| formula | symmetry | case | method | result |
|---|---|---|---|---|
| orthorhombic Si11Sn | C222 | biaxial ε_∥ = -0.75%, (001) plane | DFT-r2SCAN | cell volume per atom 16 A^3/atom |
| cubic CaLaO6Ti2 | Fm-3m | - | MACE-MPA-0 (machine-learned potential) | isotropic aggregate V_P 7.972 km/s; transverse wave speed c_T in a polycrystalline solid 4.302 km/s; elastic Debye temperature θ_D 622.8 K |
| cubic CuMn3Zn4 | Im-3m | biaxial ε_∥ = -2%, (111) plane | DFT-PBE | a 5.941 angstrom; calculated density 7.763 g/cm³; nearest-neighbor distance averaged over all atoms 2.557 angstrom; minimum first-shell coordination distance d_min of Zn 2.557 angstrom; maximum first-shell Zn–neighbour separation r_max 2.617 angstrom |
| monoclinic N3Ti2Zr | P2/m | -1.2% axial strain in the [010] direction | DFT-PBEsol | maximum first-shell Ti–neighbour separation r_max 2.207 angstrom; average Poisson strain 0.310 % |